First-principles data

PdPtGeSi (space group Pm) / PET-OMat-S (machine-learned potential) / lowest zone-centre optic mode frequency (negative when imaginary) 47.59 cm^-1
Si$_{3}$Ge$_{5}$ (space group Pmm2), +1.5% biaxial strain in the (100) plane / PET-OMat-S (machine-learned potential) / lowest zone-centre optic mode frequency (negative when imaginary) 82.57 cm^-1